Computed values

Q: What does optB88-vdW//rev-vdW-DF2 give for (CH$_3$)$_3$CNH$_2$ adsorbed on the Mo(110) surface with 2.3 preadsorbed Cp ligands per nm² (cell cross-section 1.75 nm^2) (remark: the same calculation in rev-vdW-DF2 missed its lab check on clean surfaces; the clean surface's cell may differ in width)?
A: The change in E$_{ads}$ with respect to the pristine surface (positive = less strongly bound) is 0.24 eV.

Q: What does optB88-vdW//rev-vdW-DF2 give for CH3CHOH adsorbed on Ru(0001) precovered with 1.3 hfac per nm² (1.59 nm² cell, hfac: hexafluoroacetylacetonate) (remark: the same calculation in rev-vdW-DF2 missed its lab check on clean surfaces; the clean surface's cell may differ in width)?
A: The change in E$_{ads}$ with respect to the pristine surface (positive = less strongly bound) is -0.33 eV.